Computed values

Task: estimate the DFT-r2SCAN result for Nb4V2Si5 (Ibam).
Answer: Im ε_inter at ħω = 3 eV 16 and Im ε_inter at ħω = 5 eV 10

Task: estimate the DFT-r2SCAN result for ScMn3Ge2 (P63/mmc).
Answer: Im ε_inter at ħω = 3 eV 11 and Im ε_inter at ħω = 5 eV 11

Task: estimate the DFT-r2SCAN result for VWFe (P4/nmm, tetragonal).
Answer: Im ε_inter at ħω = 0.5 eV 42, Im ε_inter at ħω = 0.75 eV 37, Im ε_inter at ħω = 1 eV 34, Im ε_inter at ħω = 1.25 eV 31, Im ε_inter at ħω = 1.5 eV 31 and Im ε_inter at ħω = 2 eV 27

Task: estimate the DFT-r2SCAN result for ZrCu3 (Fm-3m, cubic).
Answer: Im ε_inter at ħω = 3 eV 10 and Im ε_inter at ħω = 5 eV 10

Q: What does r2SCAN+rVV10 give for AgScTe3 (P21/m, monoclinic)?
A: The Im ε_inter at ħω = 0.5 eV is 0.90, the Im ε_inter at ħω = 0.75 eV is 4.0, the Im ε_inter at ħω = 1 eV is 6.3, the Im ε_inter at ħω = 1.25 eV is 5.9, the Im ε_inter at ħω = 1.5 eV is 7.5 and the Im ε_inter at ħω = 2 eV is 9.3.

Task: estimate the DFT-r2SCAN result for Co2NiPd (P4/nmm, tetragonal).
Answer: Im ε_inter at ħω = 3 eV 13 and Im ε_inter at ħω = 5 eV 4.4

Task: estimate the DFT-r2SCAN result for Ba2Pt4InAs3 (P-4m2).
Answer: Im ε_inter at ħω = 3 eV 8.5 and Im ε_inter at ħω = 5 eV 7.1

Task: estimate the DFT-r2SCAN result for Zr2NiAl8 (P4/mmm, tetragonal).
Answer: Im ε_inter at ħω = 3 eV 16 and Im ε_inter at ħω = 5 eV 14

Task: estimate the DFT-r2SCAN result for Zr4AuC2Bi (P-6m2, hexagonal).
Answer: Im ε_inter at ħω = 0.5 eV 102, Im ε_inter at ħω = 0.75 eV 51, Im ε_inter at ħω = 1 eV 36, Im ε_inter at ħω = 1.25 eV 23, Im ε_inter at ħω = 1.5 eV 19 and Im ε_inter at ħω = 2 eV 18

Q: What does DFT-r2SCAN give for MgAgGa (I4mm)?
A: The Im ε_inter at ħω = 0.5 eV is 26, the Im ε_inter at ħω = 0.75 eV is 41, the Im ε_inter at ħω = 1 eV is 48, the Im ε_inter at ħω = 1.25 eV is 35, the Im ε_inter at ħω = 1.5 eV is 23 and the Im ε_inter at ħω = 2 eV is 22.

Task: estimate the DFT-r2SCAN result for Y3Ni2B2N3 (I4/mmm).
Answer: Im ε_inter at ħω = 0.5 eV 24, Im ε_inter at ħω = 0.75 eV 15, Im ε_inter at ħω = 1 eV 10, Im ε_inter at ħω = 1.25 eV 7.4, Im ε_inter at ħω = 1.5 eV 5.2 and Im ε_inter at ħω = 2 eV 5.6

Task: estimate the DFT-r2SCAN result for CaYAl6 (Pmm2, orthorhombic).
Answer: Im ε_inter at ħω = 0.5 eV 81, Im ε_inter at ħω = 0.75 eV 39, Im ε_inter at ħω = 1 eV 36, Im ε_inter at ħω = 1.25 eV 36, Im ε_inter at ħω = 1.5 eV 35 and Im ε_inter at ħω = 2 eV 31

Q: What does DFT-r2SCAN give for Pt3AgB (P-6m2, hexagonal)?
A: The Im ε_inter at ħω = 3 eV is 12 and the Im ε_inter at ħω = 5 eV is 6.8.

Task: estimate the DFT-r2SCAN result for ZnAl (R-3m).
Answer: Im ε_inter at ħω = 3 eV 8.1 and Im ε_inter at ħω = 5 eV 1.5

Task: estimate the DFT-r2SCAN result for EuRh2Ge2 (I4/mmm, tetragonal).
Answer: Im ε_inter at ħω = 0.5 eV 40, Im ε_inter at ħω = 0.75 eV 44, Im ε_inter at ħω = 1 eV 28, Im ε_inter at ħω = 1.25 eV 21, Im ε_inter at ħω = 1.5 eV 19 and Im ε_inter at ħω = 2 eV 15

Task: estimate the DFT-r2SCAN result for SrAg5Al7 (Imm2, orthorhombic).
Answer: Im ε_inter at ħω = 3 eV 16 and Im ε_inter at ħω = 5 eV 3.5

Task: estimate the DFT-r2SCAN result for TaCuSn2 (P4/nmm).
Answer: Im ε_inter at ħω = 3 eV 19 and Im ε_inter at ħω = 5 eV 15

Q: What does DFT-r2SCAN give for Sc3RhAu2 (P4/mmm, tetragonal)?
A: The Im ε_inter at ħω = 0.5 eV is 54, the Im ε_inter at ħω = 0.75 eV is 35, the Im ε_inter at ħω = 1 eV is 21, the Im ε_inter at ħω = 1.25 eV is 9.9, the Im ε_inter at ħω = 1.5 eV is 7.2 and the Im ε_inter at ħω = 2 eV is 5.4.

Task: estimate the DFT-r2SCAN result for MnNi3Zn4 (Immm).
Answer: Im ε_inter at ħω = 3 eV 14 and Im ε_inter at ħω = 5 eV 6.8

Task: estimate the DFT-r2SCAN result for BaZn2 (C2/m).
Answer: Im ε_inter at ħω = 0.5 eV 54, Im ε_inter at ħω = 0.75 eV 48, Im ε_inter at ħω = 1 eV 34, Im ε_inter at ħω = 1.25 eV 25, Im ε_inter at ħω = 1.5 eV 21 and Im ε_inter at ħω = 2 eV 14

Q: What does DFT-r2SCAN give for ZrPdAgIn (F-43m, cubic)?
A: The Im ε_inter at ħω = 3 eV is 11 and the Im ε_inter at ħω = 5 eV is 12.

Task: estimate the r2SCAN+rVV10 result for Dy6FeTe2 (P-62m, hexagonal).
Answer: Im ε_inter at ħω = 3 eV 10 and Im ε_inter at ħω = 5 eV 7.5

Task: estimate the DFT-r2SCAN result for Y5Ir4Sn (P4/mmm, tetragonal).
Answer: Im ε_inter at ħω = 0.5 eV 84, Im ε_inter at ħω = 0.75 eV 72, Im ε_inter at ħω = 1 eV 45, Im ε_inter at ħω = 1.25 eV 30, Im ε_inter at ħω = 1.5 eV 24 and Im ε_inter at ħω = 2 eV 11

Q: What does DFT-r2SCAN give for Ba2Ir5B4 (Fmmm)?
A: The Im ε_inter at ħω = 3 eV is 11 and the Im ε_inter at ħω = 5 eV is 8.9.

Q: What does DFT-r2SCAN give for SrPd4Si4 (P42/nmc, tetragonal)?
A: The Im ε_inter at ħω = 3 eV is 12 and the Im ε_inter at ħω = 5 eV is 6.1.

Q: What does DFT-r2SCAN give for YIr6Ge4 (P-6m2, hexagonal)?
A: The Im ε_inter at ħω = 3 eV is 17 and the Im ε_inter at ħω = 5 eV is 10.

Q: What does DFT-r2SCAN give for Ag5As (Cm, monoclinic)?
A: The Im ε_inter at ħω = 3 eV is 7.3 and the Im ε_inter at ħω = 5 eV is 4.7.

Task: estimate the DFT-r2SCAN result for Ba2Zn4AlGe3 (P-4m2, tetragonal).
Answer: Im ε_inter at ħω = 0.5 eV 42, Im ε_inter at ħω = 0.75 eV 22, Im ε_inter at ħω = 1 eV 18, Im ε_inter at ħω = 1.25 eV 14, Im ε_inter at ħω = 1.5 eV 14 and Im ε_inter at ħω = 2 eV 19

Q: What does DFT-r2SCAN give for Hf2Pd9Al (P4/mmm, tetragonal)?
A: The Im ε_inter at ħω = 3 eV is 19 and the Im ε_inter at ħω = 5 eV is 7.9.

Task: estimate the DFT-r2SCAN result for La2Ir3PtGa4 (P-4m2, tetragonal).
Answer: Im ε_inter at ħω = 3 eV 14 and Im ε_inter at ħω = 5 eV 7.2

Q: What does DFT-r2SCAN give for YRuRhP2 (I-4m2, tetragonal)?
A: The Im ε_inter at ħω = 3 eV is 13 and the Im ε_inter at ħω = 5 eV is 10.

Q: What does DFT-r2SCAN give for Mg4PtAg2 (R-3m, rhombohedral)?
A: The Im ε_inter at ħω = 0.5 eV is 40, the Im ε_inter at ħω = 0.75 eV is 42, the Im ε_inter at ħω = 1 eV is 32, the Im ε_inter at ħω = 1.25 eV is 35, the Im ε_inter at ħω = 1.5 eV is 33 and the Im ε_inter at ħω = 2 eV is 16.